Computed values

crystal	symmetry	case	method	remark	result
nitrogen-on-oxygen substitutional defect in InGaZnO₄ (amorphous, low density, 5.53 g/cm³)	-	O site with Ga–O = 1.83 Å, Zn–O = 1.98, 2.49 Å and In–O = 2.16 Å before defect formation	DD-PBE0	a learned potential made the glass; not checked against measurements, and a related check on crystals missed; one site in one model	(1+/1-) transition level below the conduction band 1.56 eV; (1+/1-) transition level above the valence band 2.11 eV
non-crystalline SiO₂ with 4.1 surface OH groups per square nanometer	-	reaction [C4H9O3P]H* + RuCp2 → [C4H9O3P]Ru(C5H5)* + CpH (RuCp2 = bis(cyclopentadienyl)ruthenium) at a full inhibitor layer of butylphosphonic acid (bound by BuPO3H2 + OH* → PC4H10O3* + H2O; 3.4 per nm²), less one molecule per cell,, slab cell with a surface area of 1.45 nm²	r2SCAN+rVV10	not checked against measurements; one patch of a glass that a learned potential made; the slab has a lower form	energy of the transition state with respect to the separated reactants 1.26 eV; ETS − EIS, with the adsorbed state as initial state (IS) 2.17 eV; ΔEr for forming the adsorbed products from the non-interacting reactants 0.06 eV; ΔE_rxn (separated reactants → separated products) 1.72 eV
non-crystalline Al₂O₃ carrying 7.2 OH per nm² of surface	-	surface O atom (bonded to H and Al, and to B of the adsorbate; 0.1 Å below the adsorbate-free surface's top heavy atom) beside intact adsorbed BCl3, at a coverage of 0.90/nm²	HSE06 ΔSCF on r2SCAN+rVV10 geometries	its lab check passed, but had no case like this; one small patch, and a learned potential made the glass; the surface is metastable, as it has a lower form; a bond of the surface opens	BE(O 1s) relative to E_vac of the surface prior to adsorption (single-line experimental calibration) 538.82 eV; EB(O 1s) − EB(substrate O 1s) 2.83 eV
Al_6 adsorbed on 4H-SiC(0001) precovered with 1 ML of H (one atop each topmost Si)	-	lowest-energy isomer identified, without surface reaction	r2SCAN+rVV10	this method missed its lab check; a larger cell may hold a lower, longer shape	island binding energy per atom with respect to well-separated adatoms (> 0 if bound) 1.87 eV; formation energy per metal atom (reference: bulk metal) 1.57 eV; cluster binding energy per atom with respect to atoms in vacuum (> 0 if bound) 2.17 eV; splitting energy into 4-atom + 2-atom adsorbed clusters 3.81 eV; splitting energy into 3-atom + 3-atom adsorbed clusters 4.09 eV
Ti-terminated L10 TiAl(110) with a flat, clean surface	-	p(1×1) cell	r2SCAN + Boltzmann transport	this method missed its lab check on pure metals; a lower electronic state was found but not used	degree of diffuse electron scattering, 1 - p (0 when purely specular) 0.080; dρ/d(1/t) per surface in the thick-film limit, averaged over transport directions 1.32 μΩ cm nm; thickness-normalized surface resistivity contribution, Δρ·t per surface, thick film, [11̄0] current direction 1.60 μΩ cm nm; thickness-normalized surface resistivity contribution, Δρ·t per surface, thick film, [001] current direction 1.04 μΩ cm nm; pre-relaxation diffuseness 1 - p of electron scattering (0 if perfectly specular) 0.087; surface-scattering contribution to the resistivity–thickness product per surface, thick-film limit, for fully diffuse scattering (p = 0) 16.43 μΩ cm nm
methylated silica glass (SiCOH) with three Si atoms for every two methyl groups (simulation cell Si₂₇C₁₈O₄₅H₅₄)	-	one NO molecule, bottleneck geometry for a single cell: centre to nearest atom of the empty glass 1.87 Å, shortest guest–glass separation O···H 2.32 Å	PBE0-D3(BJ) on r2SCAN+rVV10 geometries	not checked against measurements; the glass is a bond-switching model; the search can miss sites where the gas takes an electron or reacts	permeation barrier (highest point on the lowest-barrier path through the glass, relative to the free gas) 0.41 eV; migration energy Em (deepest site to the peak of the lowest-barrier path across the glass) 0.59 eV
monoclinic HfO2	P21/c	Rh on Hf's site, net spin 1 μB at charge -2 and 0 μB at charge -3, in a metastable form at charge -3	DD-r2SCAN	-	(2-/3-) triple acceptor level above the valence band 5.39 eV; (2-/3-) triple acceptor level below the conduction band 1.19 eV
gaseous ZrCl4(thf)	-	name: tetrachloro(tetrahydrofuran)zirconium	binary-encounter-Bethe (BEB) theory on Hartree-Fock orbitals with an ωB97M-V threshold	not checked against measurements; Hartree-Fock's electronic state may differ from DFT's	total electron impact ionisation cross-section at 100 eV 25.6 Å²; total electron impact ionisation cross-section at 200 eV 20.4 Å²; total electron impact ionisation cross-section at 500 eV 12.0 Å²; total electron impact ionisation cross-section at 1000 eV 7.25 Å²
a single Mo adatom on Ru(0001), with a full layer of H in fcc hollows	-	-	r2SCAN+rVV10	the adatom is metastable, as it's lower once it enters or rearranges the surface	adatom–H bond length (shortest) at the most stable site 1.85 Å; height h at the preferred adsorption site, above the top atom of the clean surface 0.77 Å; Bader partial charge at the energetically preferred site 0.75 e; absolute value of the Hirshfeld-projected spin moment on the adatom, most stable site 0.00 Bohr magnetons
splitting of a free CH₂FCF₂ molecule into neutral C₂HF₃ and H fragments	-	parent molecule: 1,1,2-trifluoroethyl radical	r2SCAN-D4//ωB97X-D3(BJ)	not checked against measurements	BDE at 0 K 1.97 eV
AlCl3 adsorbed on bare Mo(110)	-	coverage 0.89 per nm², intact	vdW-DF2	at best metastable, as a reacted form is lower in r2SCAN+rVV10	minimum Al-Mo distance between adsorbate Al and surface Mo 2.66 Å
hydroxylated wurtzite ZnO(0001) with a bridging OH density of 5.6 × 10¹⁴ cm⁻²	-	surface O atom (bonded to H and 3 Zn; level with the adsorbate-free surface's top heavy atom) beside the adsorbed product of the step OH* + aniline → NHPh* + H2O, at a coverage of 0.92/nm²	r2SCAN ΔSCF on r2SCAN+rVV10 geometries	the slab has an unscreened polarization field; the product may have lower forms	final-state relaxation term in BE(O 1s) − BE(substrate O 1s) 0.96 eV
Y,Si-codoped polar orthorhombic (Pca2_1) HfO₂ with Y on 12.5% and Si on 6.25% of the cation sites and compensating vacancies on 3.12% of the O sites	-	stress-free, single Hf₂₆Y₄Si₂O₆₂ special quasirandom structure, collective polarization reversal through the nonpolar tetragonal intermediate	r2SCAN+rVV10	not checked against measurements; the polar phase is strongly distorted; the tetragonal structure is distorted; the reversed state isn't stable	energy barrier to the tetragonal phase 10.4 meV per formula unit
gas-phase dissociation SiH3(StBu)⁻ → SiH2(StBu) + H⁻	-	-	ωB97M-V//ωB97X-D3(BJ)	not checked against measurements; the ion is at best metastable	0 K dissociation energy 2.43 eV
monocation [Ag(C₃H₄N₂)(H₂O)₃]⁺ in water solution	-	roughly tetrahedral, singlet, ligand bound by 1 ring N, protonated at ring N; ligand, in any protonation state: pyrazole	B3LYP-D4/C-PCM with no outer waters	-	largest harmonic wavenumber 3843 cm⁻¹
neutral Mg atom interacting with a neutral I atom in vacuum	-	lowest state found, E(AB) − E(A) − E(B)	scalar-relativistic MP2	not checked against measurements	energy relative to the separated atoms at R = 1.8 Å 3.928 eV; energy relative to the separated atoms at R = 2 Å 0.136 eV; energy relative to the separated atoms at R = 2.2 Å -1.628 eV; energy relative to the separated atoms at R = 2.4 Å -2.303 eV